{"compound": "glassy Hf-Mg-O-N (cation ratio Hf:Mg = 67:33, N/(N+O) = 0.13)", "method": "r2SCAN+rVV10", "remark": "a learned potential made the glass", "Cahill-Pohl minimum thermal conductivity at 300 K [W m-1 K-1]": 0.98, "high-T Cahill-Watson-Pohl minimum thermal conductivity [W m-1 K-1]": 1.1, "longitudinal acoustic velocity [km s⁻¹]": 5.12, "transverse sound velocity [km s⁻¹]": 2.68}
{"compound": "amorphous B75N15Si10 at 2.677 g/cm³", "method": "r2SCAN+rVV10", "remark": "a learned potential made the glass", "Cahill-Pohl minimum thermal conductivity at 300 K [W m-1 K-1]": 1.9, "high-T Cahill-Watson-Pohl minimum thermal conductivity [W m-1 K-1]": 3.7, "longitudinal acoustic velocity [km s⁻¹]": 12.1, "transverse sound velocity [km s⁻¹]": 7.39}